{"compound": "Mn_4 on β-Si3N4(10-10) (4.5 NH2 nm⁻² and 4.5 NH nm⁻²)", "system": "unreacted with the surface", "method": "r2SCAN+rVV10", "remark": "this method missed its lab check; may include a change of the surface itself; its magnetic state differs between methods; the flat form isn't level", "energy of the heaped or upright form relative to the flat-lying form [eV]": -0.33}
{"compound": "Re_3 on clean GaN(10-10)", "system": "unreacted with the surface", "method": "rev-vdW-DF2", "remark": "the same calculation in r2SCAN+rVV10 missed its lab check", "energy of the heaped or upright form relative to the flat-lying form [eV]": 0.29}
{"compound": "Re4 cluster adsorbed on monolayer MoS2", "system": "unreacted with the surface", "method": "r2SCAN+rVV10", "remark": "this method missed its lab check; rests on an intact structure that is metastable against reacting with the surface", "energy of the heaped or upright form relative to the flat-lying form [eV]": -1.60}
{"compound": "a 4-atom Mg cluster on Si(100)-(2×1), with one H on each dimer atom", "system": "unreacted with the surface", "method": "rev-vdW-DF2", "remark": "the same calculation in r2SCAN+rVV10 missed its lab check; rests on an intact structure that is metastable against reacting with the surface", "energy of the heaped or upright form relative to the flat-lying form [eV]": 0.17}
{"compound": "Zn_6 supported on hydroxylated α-Al2O3 (0001) with 15.3 bridging OH/nm²", "system": "unreacted with the surface", "method": "rev-vdW-DF2", "remark": "the same calculation in r2SCAN+rVV10 missed its lab check; the flat form isn't level", "energy of the heaped or upright form relative to the flat-lying form [eV]": -0.10}
{"compound": "a 2-atom Au cluster on bare RuO2(110)", "system": "unreacted with the surface", "method": "RPBE", "remark": "the same calculation in r2SCAN+rVV10 missed its lab check; the slab's magnetism may be an artefact", "energy of the heaped or upright form relative to the flat-lying form [eV]": 0.86}
{"compound": "cluster of 6 Sn atoms on Ir(111)", "system": "unreacted with the surface", "method": "RPBE", "remark": "the same calculation in r2SCAN+rVV10 missed its lab check; a larger cell may hold a lower, longer shape", "energy of the heaped or upright form relative to the flat-lying form [eV]": 1.75}
{"compound": "Re_6 cluster on the clean m-HfO2(-111) surface", "system": "unreacted with the surface", "method": "rev-vdW-DF2", "remark": "the same calculation in r2SCAN+rVV10 missed its lab check; the flat form isn't level", "energy of the heaped or upright form relative to the flat-lying form [eV]": -1.96}
{"compound": "cluster of 4 In atoms on Ag(111)", "system": "unreacted with the surface", "method": "DFT (PBEsol)", "remark": "the same calculation in r2SCAN+rVV10 missed its lab check; a larger cell may hold a lower, longer shape", "energy of the heaped or upright form relative to the flat-lying form [eV]": 0.68}
{"compound": "Mn_4 on O-terminated TiN(111), O filling every site of the next N layer", "system": "unreacted with the surface", "method": "RPBE", "remark": "the same calculation in r2SCAN+rVV10 missed its lab check; an idealized termination", "energy of the heaped or upright form relative to the flat-lying form [eV]": 0.00}
{"compound": "Bi_3 on clean TiC(100)", "system": "unreacted with the surface", "method": "r2SCAN+rVV10", "remark": "this method missed its lab check", "energy of the heaped or upright form relative to the flat-lying form [eV]": 1.33}
{"compound": "W_n cluster (n = 2) on silylated α-cristobalite SiO2(101) (OSiMe3 coverage 2.4 nm⁻², OH coverage 2.4 nm⁻²)", "system": "unreacted with the surface", "method": "HSE06+D3(BJ)//r2SCAN+rVV10", "remark": "the same calculation in r2SCAN+rVV10 missed its lab check; may include a change of the surface itself; an atom lies within the surface; rests on an intact structure that is metastable against reacting with the surface", "energy of the heaped or upright form relative to the flat-lying form [eV]": -0.07}
{"compound": "a 4-atom Al cluster on monolayer MoSe2", "system": "unreacted with the surface", "method": "r2SCAN+rVV10", "remark": "this method missed its lab check", "energy of the heaped or upright form relative to the flat-lying form [eV]": 0.63}
{"compound": "a 4-atom Ru cluster on bare monoclinic WO3(001)", "system": "unreacted with the surface", "method": "HSE06+D3(BJ)//r2SCAN+rVV10", "remark": "the same calculation in r2SCAN+rVV10 missed its lab check; the program warned about an electronic state; the flat form isn't level", "energy of the heaped or upright form relative to the flat-lying form [eV]": 0.85}
{"compound": "a 5-atom Re cluster on bare GaAs(110)", "system": "unreacted with the surface", "method": "r2SCAN+rVV10", "remark": "this method missed its lab check; rests on an intact structure that is metastable against reacting with the surface; the flat form isn't level", "energy of the heaped or upright form relative to the flat-lying form [eV]": -0.79}
{"compound": "cluster of 3 Sn atoms on the clean W termination of WC(0001)", "system": "unreacted with the surface", "method": "r2SCAN+rVV10", "remark": "this method missed its lab check", "energy of the heaped or upright form relative to the flat-lying form [eV]": 2.39}
{"compound": "Mg_5 on Ru(0001) with every fcc hollow filled by H", "system": "unreacted with the surface", "method": "DFT (PBEsol)", "remark": "the same calculation in r2SCAN+rVV10 missed its lab check", "energy of the heaped or upright form relative to the flat-lying form [eV]": 0.72}
{"compound": "Sb_3 cluster on the clean wurtzite ZnO(10-10) surface", "system": "unreacted with the surface", "method": "rev-vdW-DF2", "remark": "the same calculation in r2SCAN+rVV10 missed its lab check", "energy of the heaped or upright form relative to the flat-lying form [eV]": 0.94}
{"compound": "Zn_5 on ML 1T-HfS2", "system": "unreacted with the surface", "method": "DFT (PBEsol)", "remark": "the same calculation in r2SCAN+rVV10 missed its lab check", "energy of the heaped or upright form relative to the flat-lying form [eV]": 0.26}
{"compound": "Zn_5 on clean InP(110)", "system": "unreacted with the surface", "method": "r2SCAN+rVV10", "remark": "this method missed its lab check; the flat form isn't level", "energy of the heaped or upright form relative to the flat-lying form [eV]": 0.41}
{"compound": "cluster of 6 Re atoms on Mo(110)", "system": "unreacted with the surface", "method": "DFT (PBEsol)", "remark": "the same calculation in r2SCAN+rVV10 missed its lab check", "energy of the heaped or upright form relative to the flat-lying form [eV]": 0.96}
{"compound": "W_6 on clean rutile TiO2(110)", "system": "unreacted with the surface", "method": "DFT (PBEsol)", "remark": "the same calculation in r2SCAN+rVV10 missed its lab check; the program warned about an electronic state; depends on the slab's thickness; the flat form isn't level", "energy of the heaped or upright form relative to the flat-lying form [eV]": -2.29}
{"compound": "Zn_6 on clean ZrN(100)", "system": "unreacted with the surface", "method": "RPBE", "remark": "the same calculation in r2SCAN+rVV10 missed its lab check; a larger cell may hold a lower, longer shape; the program warned about an electronic state; the flat form isn't level", "energy of the heaped or upright form relative to the flat-lying form [eV]": 0.09}
{"compound": "a 3-atom In cluster on bare NiAl(110)", "system": "unreacted with the surface", "method": "RPBE", "remark": "the same calculation in r2SCAN+rVV10 missed its lab check", "energy of the heaped or upright form relative to the flat-lying form [eV]": 0.54}